SCAN+rVV10 run on MgZn2O3 in P3m1, under 15 GPa pressure finished: atomic volume = 10.8 Å3/atom
PBEsol run on L12 Ni3Fe in Pm-3m, +1.2% (001) biaxial strain finished: DOS within ~0.2 eV of EF = 0.748 states/eV per atom, average vF = 2.959 10⁵ m/s, spin polarisation near the Fermi level = -57.85 %, highest spin magnetic moment among all atomic sites = 2.884 μB, total energy per atom referenced to zero strain = 2.654 meV per atom, mean in-plane stress (negative in compression) = 3.264 GPa; vs experimental value: unstrained Ni3Fe (Cu3Au type (L1_2), Pm-3m): ordered moment 2.97 μB (for Fe, 298 K, neutron diffraction and magnetization)
HISS run on LaGa2Ge2 in I4/mmm finished: atomic volume = 21.1 Å3/atom
rev-vdW-DF2+SOC run on ScNiCoIn in F-43m, lattice fixed to that of ScIrCoIn finished: DOS within ~0.2 eV of EF = 0.614 states/eV per atom, highest spin magnetic moment among all atomic sites = 0.827 μB, largest single-atom μ_orb (magnitude) = 0.062 μB
MACE-MPA-0 (machine-learned potential) run on MgZnSn2O6 in Imm2 finished: atomic volume = 17.4 Å3/atom
PBEsol run on Hg3PClI2 in Pm (remark: without LO-TO splitting) finished: highest Γ-point phonon frequency = 333 1/cm
r2SCAN run on TaPd2 in I4/mmm (remark: without LO-TO splitting) finished: highest Γ-point phonon frequency = 218 1/cm
r2SCAN run on CdTiSO6 in P312 finished: computed band gap = 2.27 eV
LDA run on CaInSe2 in P4/mmm finished: B0 = 61 GPa
rVV10 run on AgAuN4Te2 in P-1 (remark: without LO-TO splitting) finished: highest Γ-point phonon frequency = 2293 1/cm
LDA run on In2Ga2NP2As in Pmm2 finished: atomic volume = 20.2 Å3/atom
HSE06 run on RbCoSe2 in I-4m2 (remark: without LO-TO splitting) finished: highest Γ-point phonon frequency = 272 1/cm
PBEsol run on InZrTe in P4/nmm finished: DOS within ~0.2 eV of EF = 0.524 states/eV per atom, c11 = 47.30 GPa, c12 = 58.38 GPa, c13 = 13.87 GPa, c33 = 39.43 GPa, c44 = -11.14 GPa
PBEsol+DMFT run on PtNi5Sn2 in I4/mmm finished: maximum long-time d-shell magnetic moment in the paramagnetic phase = 0.122 μB, largest unscreened (instantaneous) d-shell local moment = 0.988 μB, quasiparticle mass enhancement factor m*/mb = 1.625
MACE-MPA-0 (machine-learned potential) run on YLuNb2O8 in Cm finished: atomic volume = 15.6 Å3/atom
PBEsol run on V2CuCS2 in P3m1 finished: c33 = 331.1 GPa, c44 = 80.68 GPa, unscreened plasma energy averaged over polarisation directions = 3.277 eV, ab-plane unscreened plasma frequency = 3.781 eV, c-axis Drude plasma frequency = 1.905 eV, mean ρ0 × λ over crystal directions = 15.58 10⁻¹⁶ Ω m²